Calculated properties

- bare bixbyite In2O3(111), surface In atom (bonded to 4 O, and to 2 F of the adsorbate; 1.2 Å below the adsorbate-free surface's top heavy atom) beside reacted F2 (split into 2 × F (on In)), coverage 0.56 per nm²: r2SCAN ΔSCF on r2SCAN+rVV10 geometries (remark: its lab check passed, but had no case like this; its calibration, in a metal, may not carry over; other products may be lower) In 3d5/2 binding energy (referenced to the vacuum level of the adsorbate-free surface, calibrated to one measured line) 450.05 eV
- Ge(100)-(2×1), with one H on each dimer atom, In atom (in C2H6In; bonded to 2 C, and to Ge of the surface) of reacted InMe3 (split into C2H6In (on Ge) and CH3 (on Ge)), coverage 0.78 per nm²: HSE06 ΔSCF on r2SCAN+rVV10 geometries (remark: its lab check passed, but had no case like this; its calibration, in a metal, may not carry over; other products may be lower) In 3d5/2 binding energy (referenced to the vacuum level of the adsorbate-free surface, calibrated to one measured line) 449.29 eV